Computed values

Compound; Space group; System; Method; Result; experiment
CsAg2AuTe2; P-1; start: r²SCAN; GW (G₀W₀@r2SCAN); calculated VBM–CBM gap 1.6 eV; -
As2CaPd5Si; Cmcm, No. 63; -; r2SCAN+rVV10; magnetic moment per atom 0.0 μB per atom; -
As2K4Sr; R-3m, No. 166; -; r2SCAN+rVV10; magnetic moment per atom 0.0 μB per atom; -
KMnO4; I41/a; -; DD-RSH-CAM; calculated VBM–CBM gap 5.5 eV; -
Hf2LaO6Rb; R3, No. 146; -; HSEsol; calculated VBM–CBM gap 5.5 eV; -
LiFeMo3Cl12; P312; -; r2SCAN+U+rVV10; "volumetric mass density 3.33 g cm⁻³; ΔE vs. competing phases 36 meV atom⁻¹"; -
SrTcAsF; P4/nmm; -; DFT-r2SCAN; calculated VBM–CBM gap 0.0 eV; -
CdMg2O6W; R3, No. 146; -; DFT-r2SCAN; magnetic moment per atom 0.0 μB per atom; -
K2P2Pd; Cmcm, No. 63; -; DFT-PBE; "volumetric mass density 3.01 g cm⁻³; atomisation energy per atom 3.03 eV atom⁻¹"; density = 3.142 g/cm³ (K2PdAs2 type, X-ray)
C6Cl6O2; P21/c, No. 14; -; r2SCAN+D4; calculated VBM–CBM gap 1.4 eV; -
B2F7Tl; P31, No. 144; -; an optimally tuned hybrid (PBE-based); "short-range HFX fraction αSR (tuned) 64.9 %; second central moment of the Wannier function used in the tuning procedure 1.13 Å²"; -
LaNa3Sb2; P21/m, No. 11; -; DFT-HSE06; calculated VBM–CBM gap 1.3 eV; -